Simulation summary

When ZrFe4Co (R3m) is calculated with MACE-MPA-0 (machine-learned potential), the average volume per atom is 13.4 Å^3/atom. We ran LDA on InGaAlSb2As (Cc) and found that its average volume per atom is 27.6 Å^3/atom.